When SnVO4 (Cmmm) is calculated with derived from the RPA on the spins' coupling (on r2SCAN+U's orbitals) (remark: too small to rank the orders), the RPA energy of the ferromagnetic state relative to the most stable antiparallel order is -0.6 meV per magnetic atom.
When nickel hydrazinium sulfate (P-1, triclinic) is calculated with derived from the RPA on the spins' coupling (on r2SCAN+U's orbitals) (remark: too small to rank the orders), the RPA energy of the ferromagnetic state relative to the most stable antiparallel order is 1.1 meV per magnetic atom.